Computed values

Compound & Symmetry & Case & Functional & Remark & Result \\
\hline
TaPt2Ni & Pmmn & (100) surface, 11.0 Å film & r²SCAN & - & WF 5.0 eV \\
SrB$_{2}$C$_{2}$ & No. 140 & - & PET-OMat-S (machine-learned potential) & - & G$_{VRH}$ 86.74 GPa; Hill Young's modulus E$_{H}$ 210.7 GPa; elastic stiffness constant C$_{11}$ 351.6 GPa; elastic stiffness constant C$_{12}$ 171.7 GPa; elastic stiffness constant C$_{13}$ 19.01 GPa; elastic stiffness constant C$_{33}$ 151.5 GPa \\
La$_{4}$AuAg$_{2}$In & No. 166 & Cd at the In position (CdIn), site fraction 1/4 & GGA-PBEsol & - & D(E) averaged from about 0.4 eV below to about 0.4 eV above E$_{F}$ 0.968 states/eV per atom \\
(100)-oriented YNi$_{2}$Al$_{2}$ surface & No. 139 & d$_{slab}$ = 6.0 Å & GGA-PBEsol & doubtful & D(E) averaged from about 0.2 eV below to about 0.2 eV above E$_{F}$ 0.787 states/eV per atom \\
Ba3Zr2TaO9 & P-3m1 & Hf substituting for Zr, 1 in 4 & GGA-PBEsol & - & D(E) averaged from about 0.4 eV below to about 0.4 eV above E$_{F}$ 0.181 states/eV per atom \\
α-tin & - & substitutional Fe (FeSn), 6.25% Fe doping & BLYP & doubtful & spin polarization ratio near the Fermi energy -22.00 % \\
Ca$_{2}$TiO$_{4}$ & No. 70 & neutral Ti vacancy (VTi), simulation box of 28 atoms & r²SCAN & doubtful: the run may have ended in a false, metastable or unconverged electronic or spin state & total magnetization of the cell 4 μ_B; largest local magnetic moment (spin contribution) 0.968 μ_B \\
Ni$_{6}$Cu$_{3}$Sn$_{2}$Sb & No. 164 & - & r²SCAN & - & D(E) averaged from about 0.4 eV below to about 0.4 eV above E$_{F}$ 0.525 states/eV per atom \\